crystal; space group; system; expt.; functional; remark; result
intermetallic Be2Au; #227; keeping the Be2Cu lattice; -; LDA; -; N(E) within ~0.2 eV of E_F 0.104 states/eV per atom
intermetallic TiNbWAl; #99; -; -; LDA; -; "N(E) within ~0.2 eV of E_F 0.571 states/eV per atom; mean Fermi speed 2.700 10⁵ m/s"
Si4GeSn3; #160; biaxially strained by -1% in the (0001) plane; -; r2SCAN; -; "N(E) within ~0.2 eV of E_F 0.174 states/eV per atom; strain energy E_s 2.048 meV per atom; direction-averaged in-plane stress σ_ip (positive for tension) -1.365 GPa"
rhodium silicide; #14; -; -; HSE06; -; N(E) within ~0.2 eV of E_F 0.040 states/eV per atom
TaWV2C4; P3m1; -; -; BLYP; -; N(E) within ~0.2 eV of E_F 0.799 states/eV per atom
HfZnNiAl; P63mc; -; -; WC; -; N(E) within ~0.2 eV of E_F 0.363 states/eV per atom
HfTa2Ge2Si4; #21; -; -; LDA; -; N(E) within ~0.2 eV of E_F 0.218 states/eV per atom
Ta3Cu; Pm-3n; -; -; LDA; -; "N(E) within ~0.2 eV of E_F 1.264 states/eV per atom; modulus of rigidity (Hill average) 86.28 GPa; Young's modulus E in the Hill approximation 228.2 GPa; elastic modulus C11 406.6 GPa; elastic modulus C12 117.5 GPa; elastic modulus C44 60.26 GPa"
HfNi6Sn; P-6m2; -; -; HSE12; -; N(E) within ~0.2 eV of E_F 0.259 states/eV per atom
fcc silver; -; uniaxial strain ∥ [110]: +1%; unstrained Ag (Fm-3m): plasma energy = 8.88 eV (Drude fit to reflectance); PBEsol; -; "N(E) within ~0.2 eV of E_F 0.263 states/eV per atom; mean Fermi speed 14.18 10⁵ m/s; Drude ħω_p (rms average over x, y and z) 9.209 eV; ρ × λ (directional average) 8.336 10⁻¹⁶ Ω m²; strain energy E_s 0.092 meV per atom; tension-positive uniaxial stress 0.753 GPa"
hafnium tantalum nitride (HfTa2N); #129; P = 2 GPa; -; r2SCAN; -; N(E) within ~0.2 eV of E_F 0.612 states/eV per atom
intermetallic LuY4; #87; -; -; HSE06; -; N(E) within ~0.2 eV of E_F 1.465 states/eV per atom
Sc3Se2S; #71; uniaxial strain ∥ [001]: -1%; -; BLYP; -; N(E) within ~0.2 eV of E_F 0.561 states/eV per atom
CaAgZnSi2; I-4m2; -1.5% biaxial strain in the (001) plane; -; PBEsol+SOC; -; N(E) within ~0.2 eV of E_F 0.195 states/eV per atom
intermetallic SrCdZn; #129; -; -; WC; -; N(E) within ~0.2 eV of E_F 0.671 states/eV per atom
intermetallic TaNb5; #65; -; -; mBEEF; -; N(E) within ~0.2 eV of E_F 1.415 states/eV per atom
La2Rh4NiPdB2; #139; uniaxial ε_[001] = +3%, ε_⊥ = 0; -; PBEsol; -; "N(E) within ~0.2 eV of E_F 0.203 states/eV per atom; strain energy E_s 11.21 meV per atom; tension-positive uniaxial stress 7.691 GPa"
intermetallic ZrCr2; #227; keeping the NbCr2 lattice; -; PBEsol; -; "N(E) within ~0.2 eV of E_F 0.653 states/eV per atom; largest single-site spin moment (m_max) 0.000 Bohr magnetons"
sodium silver aluminum fluoride (NaAgAlF6); #5; -; -; LDA; -; N(E) within ~0.2 eV of E_F 1.021 states/eV per atom
GaAl3N3As; #6; -; -; MS-PBEl; -; N(E) within ~0.2 eV of E_F 0.062 states/eV per atom
intermetallic ZrAu2; #139; keeping the NbAu2 lattice; -; BLYP; -; "N(E) within ~0.2 eV of E_F 0.821 states/eV per atom; mean Fermi speed 5.615 10⁵ m/s"
intermetallic PtPd6Ag; #225; -; -; GAM; -; N(E) within ~0.2 eV of E_F 1.728 states/eV per atom
lanthanum silver aluminum germanide (La3AgAl3Ge2); #189; -; -; WC; -; N(E) within ~0.2 eV of E_F 0.501 states/eV per atom
titanium silicide (Ti3Si); #223; -; -; HSE06; -; N(E) within ~0.2 eV of E_F 1.113 states/eV per atom
barium strontium copper arsenide (BaSrCuAs2); #36; -; -; PBEsol+D3(BJ); -; N(E) within ~0.2 eV of E_F 0.611 states/eV per atom
intermetallic Ta4W2Mo3; #164; -; -; LDA; -; N(E) within ~0.2 eV of E_F 0.527 states/eV per atom
Ti3SSe3Te2; P3m1; -; -; LDA; -; N(E) within ~0.2 eV of E_F 0.412 states/eV per atom
intermetallic SrAl; #194; -; -; HSE06; doubtful; N(E) within ~0.2 eV of E_F 0.333 states/eV per atom
scandium zirconium germanide (ScZr3Ge2); #115; -; -; PBEsol; -; "N(E) within ~0.2 eV of E_F 0.814 states/eV per atom; modulus of rigidity (Hill average) 61.71 GPa; Young's modulus E in the Hill approximation 157.1 GPa; elastic modulus C11 161.2 GPa; elastic modulus C12 88.33 GPa; elastic modulus C13 72.60 GPa"
intermetallic NbPt; #51; applied [010]–[001] shear of +3.6%; -; PBEsol+SOC; -; "N(E) within ~0.2 eV of E_F 0.878 states/eV per atom; mean Fermi speed 3.806 10⁵ m/s"
intermetallic AgSc2Au; #225; -; -; r2SCAN; -; "N(E) within ~0.2 eV of E_F 0.666 states/eV per atom; mean Fermi speed 4.779 10⁵ m/s; Drude ħω_p (rms average over x, y and z) 4.782 eV; ρ × λ (directional average) 11.50 10⁻¹⁶ Ω m²"
intermetallic AlCu; #63; keeping the SnCu lattice; -; HSE12+SOC; -; "N(E) within ~0.2 eV of E_F 0.355 states/eV per atom; mean Fermi speed 11.78 10⁵ m/s"